DFT results

transition-state theory on ωB97M-V//r2SCAN+rVV10 run on amorphous SiO2 surface bearing 4.1 OH groups per nm², hexamethyldisilazane adsorbed, supercell area of 1.45 nm² (remark: not checked against measurements; one patch of a glass that a learned potential made; the reference surface relaxed to a lower form; the slab has a lower form) finished: Arrhenius activation energy of molecular desorption at 250 °C = 1.00 eV, log10 of the rate coefficient for molecular desorption in s⁻¹ at 150 °C = 6.9, log10 of the rate coefficient for molecular desorption in s⁻¹ at 250 °C = 9.2, log10 of the rate coefficient for molecular desorption in s⁻¹ at 350 °C = 10.7, log10 of the rate coefficient for molecular desorption in s⁻¹ at 450 °C = 11.8
transition-state theory on rev-vdW-DF2//r2SCAN+rVV10 run on bare Ru(0001) surface, Hf(NO3)4 adsorbed on a full inhibitor layer of bis(dimethylamino)dimethylsilane (bound by SiMe2(NMe2)2 → SiC6H17N2* + ½ H2; 1.9 per nm²), supercell area of 1.57 nm² (remark: not checked against measurements; the inhibitors move aside, over an unknown barrier; with estimated vibrations) finished: Arrhenius activation energy of molecular desorption at 250 °C = 2.26 eV, log10 of the rate coefficient for molecular desorption in s⁻¹ at 150 °C = -8.1, log10 of the rate coefficient for molecular desorption in s⁻¹ at 250 °C = -2.9, log10 of the rate coefficient for molecular desorption in s⁻¹ at 350 °C = 0.5